DFT results

Crystal & System & Functional & Remark & log10 of the ratio of the uptake rate on Mo(110) to that on SiO2 at 150 °C & log10 of the ratio of the uptake rate on Mo(110) to that on SiO2 at 250 °C & log10 of the ratio of the uptake rate on Mo(110) to that on SiO2 at 350 °C \\
\hline
bare Mo(110) vs. a-SiO2 (4.1 OH/nm²) & initial uptake of bis(diethylamino)silane with no inhibitor, precursor pressure of 10 Pa & transition-state theory on r2SCAN+rVV10 (no better than guessing on published processes) & this method missed its lab check on sticking probabilities; first steps on ideal surfaces, not a film's selectivity; one patch of a glass that a learned potential made; the reference surface relaxed to a lower form; the slab has a lower form; this approach missed its lab check on selectivity; uptake on Mo(110) may be too high & 0.3 & 1.5 & 2.6 \\